Simulation summary

## gaseous Mo(C6H6)⁺, doublet, cation of: (benzene)molybdenum
ωB97X-D3(BJ) results
Hirshfeld charge on the Mo atom: 0.78 e
Hirshfeld charge on the benzene ligand: 0.22 e
Hirshfeld spin population on the Mo atom: 0.98
Hirshfeld spin population on the benzene ligand: 0.02